anatase TiO2:P,N (2 P replacing Ti, 2 N replacing O, 8-formula-unit cell), most stable configuration found, fully relaxed cell, P21 symmetry, ideal anatase axes with a ≤ b by r2SCAN+rVV10 (remark: not checked against measurements) => a-axis length 3.721 Å, b lattice parameter 3.721 Å, lattice constant c 9.881 Å, V/Z 33.98 Å³, maximum absolute deviation of the lattice angles α, β, γ from 90° 4.4 degrees
anatase TiO2, (001) film strained 50% of the way to the lattice of SrVO3, space group I41/amd, the ideal anatase cell's axes a ≤ b by LDA (remark: not checked against measurements) => a-axis length 3.759 Å, b lattice parameter 3.759 Å, lattice constant c 9.395 Å, V/Z 33.19 Å³